{"compound": "a-Si₃N₄ with 4.3 NH₂/nm² and 4.3 NH/nm²", "system": "reaction N-H* + APTES → N-Si(OEt)2(C3H8N)* + EtOH (APTES = (3-aminopropyl)triethoxysilane), 1.16 nm² periodic slab model", "method": "rev-vdW-DF2//r2SCAN+rVV10", "remark": "r2SCAN+rVV10 missed its lab check on barriers; a higher saddle may lie on the way; crowded by its periodic images; its edge-sharing tetrahedra may be unusually reactive; one patch of a glass that a learned potential made; the slab has a lower form", "activation barrier from the adsorbed state [eV]": 1.45}
{"compound": "gas-phase dissociative electron attachment e⁻ + TeHMe → TeH + CH3⁻", "method": "CCSD(T)//ωB97X-D3(BJ)", "remark": "not checked against measurements", "minimum energy thermochemically required for the reaction at 0 K [eV]": 2.12}
{"compound": "N-for-O substitution in amorphous Ga-Zn oxide with 5 Ga to every 1 Zn", "system": "relative to half a molecule each of N₂ and O₂, electron chemical potential at the CBM, O site originally bonded to Ga at 1.86, 1.89 and 1.98 Å", "method": "HSE06", "remark": "a learned potential made the glass; not checked against measurements, and a related check on crystals missed; one site in one model; may include the glass's own relaxation", "E_form, charge state +1 [eV]": 6.37, "E_form, charge state -1 [eV]": 2.83}
{"compound": "GaAs (F-43m) with Si on 1.56% of the Ga sites (3.4×10²⁰ cm⁻³)", "system": "periodic array of neutral dopants, at the undoped r2SCAN lattice", "method": "r2SCAN", "remark": "not checked against measurements", "SOC correction to EF − EC in a rigid-band model of the pristine host at equal electron density [eV]": -0.001}
{"compound": "an O vacancy holding two H in amorphous In-Ga-Zn oxide (In:Ga:Zn = 1:4:1)", "system": "mean over sites", "method": "HSE06 + transition-state theory with r2SCAN prefactors", "remark": "a learned potential made the glass; not checked against measurements", "log10 of the lowest-barrier reaction rate (per second) from two H on metals to H₂ at 100 °C in charge state 0": -5.6, "log10 of the lowest-barrier reaction rate (per second) from two H on metals to H₂ at 250 °C in charge state 0": -0.2, "log10 of the lowest-barrier reaction rate (per second) from two H on metals to H₂ at 400 °C in charge state 0": 2.9}
{"compound": "the aqueous reaction Si(OH)(NH2)3 + H3PO4 → NH3 + Si(OH)(NH2)2(OP(O)(OH)2)", "system": "undissociated molecules at 1 mol/L in pure water, no explicit solvent", "method": "ωB97M-V/SMD//B3LYP-D4", "remark": "checked against only a few measurements", "free energy of reaction ΔGr (T = 25 °C) [kJ mol⁻¹]": -73.8, "electronic energy change of the reaction [kJ mol⁻¹]": -87.3}
{"compound": "reaction SiBrI₂(g) + e⁻ → SiI₂⁺(g) + Br(g) + 2e⁻", "method": "B2GP-PLYP-D3(BJ)//ωB97X-D3(BJ)", "remark": "not checked against measurements", "minimum energy thermochemically required for the reaction at 0 K [eV]": 10.89}
{"compound": "hexagonal La₂O₃", "space_group": "P-3m1, trigonal", "system": "Y_La defect, most favourable atomic arrangement for each defect charge", "method": "HSEsol", "remark": "not checked against measurements", "(+/0) defect level above the top of the valence band [eV]": 0.35, "linear pressure coefficient of ε(+1/0) − E_VBM [meV/GPa]": -22, "pressure coefficient of the energy separation from the (+1/0) level up to the CBM [meV/GPa]": 23}
{"compound": "periodic bulk crystal of HfF₄", "space_group": "C2/c", "system": "etch reaction HfF4(s) + 2 NH3(g) → HfF4(NH3)2(g)", "method": "HSE06-D3(BJ)//r2SCAN+rVV10", "remark": "only r2SCAN+rVV10 has a lab check's verdict", "energy change of the overall reaction per etched atom [eV]": 0.48}
{"compound": "defect-free freestanding graphene with one N atom on it", "method": "r2SCAN+rVV10", "remark": "r2SCAN+rVV10 missed the one such barrier measured; bonds of the sheet break open", "TS energy for crossing the sheet (free-atom reference) [eV]": 4.01, "energy relative to ½ N2 (at the transition state for passing through) [eV]": 8.79}
{"compound": "the gas-phase reaction COF2 → CF2 + O", "method": "ωB97M(2)//PBE0-D3(BJ)", "remark": "not checked against measurements", "enthalpy of bond dissociation at 298 K [kJ mol⁻¹]": 658.9}
{"compound": "the aqueous conversion of [Zr(NH3)(OH)2(H2O)5]²⁺ (dodecahedral, singlet) to [Zr(NH3)(OH)2(H2O)3]²⁺ (octahedral, singlet)", "system": "balanced by liquid water", "method": "ωB97M-V/SMD//B3LYP-D4 with no outer waters", "remark": "not checked against measurements", "ΔG° at 25 °C [kJ mol⁻¹]": -16.1}
{"compound": "amorphous Ta2O5 with 4.7 OH per nm²", "system": "tricarbonyl(trimethylenemethane)ruthenium adsorbed on a full inhibitor layer of ethanol (bound by EtOH + OH* → C2H5O* + H2O; 4.7 per nm²), less one molecule per cell,, 1.27 nm² cell", "method": "r2SCAN+rVV10", "remark": "one patch of a glass that a learned potential made; the slab has a lower form", "shortest H(molecule)–H(inhibitor) distance [Å]": 2.16, "precursor Ru height relative to the top of the undisturbed layer (highest heavy atom) [Å]": 1.4, "Bader charge of the adsorbate [e]": 0.00}
{"compound": "a-InGaZnO (In:Ga:Zn = 5:1:3) with one O atom replaced by N", "system": "O site originally coordinated by Ga (1.85 Å) and two Zn (1.94 and 1.95 Å)", "method": "HSE06", "remark": "a learned potential made the glass; not checked against measurements, and a related check on crystals missed; a single hole may be bound too weakly; one site in one model", "(+/0) defect level below the bottom of the conduction band [eV]": 0.75, "(0/-) defect level below the bottom of the conduction band [eV]": 0.76, "(+/0) defect level above the top of the valence band [eV]": 1.49, "(0/-) defect level above the top of the valence band [eV]": 1.48}
{"compound": "SiF₄* → SiF₃* + F* on Ir(211)", "method": "r2SCAN+rVV10//rev-vdW-DF2", "remark": "the same calculation in rev-vdW-DF2 missed its lab check", "forward barrier Ea,fwd, referenced to the adsorbed reactant [eV]": 0.66, "apparent activation energy relative to the gas-phase reactant [eV]": 0.28}
{"compound": "amorphous InGaZnO4 of low density (5.53 g/cm³)", "system": "O atom (of those within 4 Å) whose 1s level changes most at an O vacancy (charge +2)", "method": "r2SCAN with half a core hole", "remark": "such values missed their lab check; a learned potential made the glass; some sites include a lasting rearrangement of the glass", "defect-induced shift of the O K-edge XANES centroid for the same atom (mean of 16 sites) [eV]": -0.11, "minimum signed shift among 16 sites of the O K-edge NEXAFS centroid from that of the same atom in the defect-free cell [eV]": -0.60, "maximum signed shift among 16 sites of the O K-edge NEXAFS centroid from that of the same atom in the defect-free cell [eV]": 0.59, "1σ spread in the O K-edge centroid shift across 16 sites [eV]": 0.25}
{"compound": "clean W(110) surface", "system": "reaction Mo(C6H6)2 → C12H11Mo* + H* (by C-H scission) at a full inhibitor layer of butanethiol (bound by BuSH → C4H9* + S* + ½ H2; 2.7 per nm²), less one molecule per cell,, 1.48 nm² periodic slab model", "method": "rev-vdW-DF2//r2SCAN+rVV10", "remark": "not checked against measurements; a higher saddle may lie on the way; a spectator ligand has slipped on or left its metal; a structure isn't fully relaxed; an unconfirmed saddle; the inhibitors move aside, over an unknown barrier", "ΔE‡ relative to the separated reactants [eV]": -1.85, "change in transition-state energy due to the inhibitor (inhibited − uninhibited, most favorable site on each) [eV]": 1.34}
{"compound": "gaseous Hf(OH)4", "system": "name: tetrahydroxohafnium", "method": "ωB97X-D3(BJ)", "distance from central Hf to ligand O [Å]": 1.939, "O-Hf-O bond angle (min.) [°]": 109, "θ_max(O–Hf–O) [°]": 110}
{"compound": "otherwise H-terminated Si(110)", "system": "band of the Si-H stretch of SiH bonded to Ge (one mode per cell) at the reacting site after the step SiH3* → SiH* + H2(g) (at two bonded surface atoms (Ge-SiH3 and Ge-H)), slab model with a cell area of 1.3 nm²", "method": "PBEsol", "remark": "the product may have lower forms", "average bond length for the stretching mode [Å]": 1.544}
{"compound": "nitrogen vacancy near the interface of silicon (001) with Si₃N₄", "system": "d = 2.3 Å from interface 2 into a-Si₃N₄, local coordination 3 × Si", "method": "HSE06", "remark": "one site in one model; this method missed its lab check", "isotropic hyperfine coupling constant A_iso of the 29Si nucleus with the most spin density, charge state 0 [MHz]": -217.2}
{"compound": "CuAu-type GaInAs₂", "system": "V_Ga defect, ordered phase of the alloy, minimum-energy defect configuration at each q", "method": "HSE06", "remark": "the spin is unsure; not checked against measurements", "minimum principal component of the elastic dipole tensor, charge state -1, Fermi level at the valence band maximum (positive for expansion) [eV]": -4.7, "intermediate principal value of the force dipole tensor (elastic dipole, positive for dilation of the crystal) in the -1 charge state, EF at the valence band top [eV]": -4.6, "elastic dipole tensor, max. principal value (q = -1, EF at VBM, > 0 for expansion) [eV]": -1.9}
{"compound": "4H-SiC", "system": "Coᵢ defect, 4H polytype, charge 0, spin 1/2, about Cs symmetry, nucleus: Co with 4 C at 1.94 to 2.03 Å and 6 Si at 2.20 to 2.32 Å, part of the defect and with the most spin", "method": "PBEsol on HSE06 geometries", "remark": "this charge is never the stable one", "net spin within the atom's Voronoi cell [electrons]": 0.553}
{"compound": "clean (0001) face of Al₂O₃ in the alpha phase", "system": "N atom (bonded to 2 C and Si, and to Al of the surface; one of 2 alike) of intact adsorbed SiMe2(NMe2)2, coverage 0.73 × 10¹⁴ cm⁻²", "method": "r2SCAN ΔSCF on r2SCAN+rVV10 geometries", "remark": "its lab check passed, but had no case like this; at best metastable, as a reacted form is lower", "N 1s BE (vs. E_vac of the adsorbate-free surface, one-point calibration to experiment) [eV]": 405.28}
{"compound": "gas-phase dipolar dissociation e⁻ + ZnCl₂(AsH₃) → ZnCl₂⁻ + AsH₃⁺ + e⁻", "method": "ωB97M-V//ωB97X-D3(BJ)", "remark": "not checked against measurements", "minimum energy thermochemically required for the reaction at 0 K [eV]": 8.90}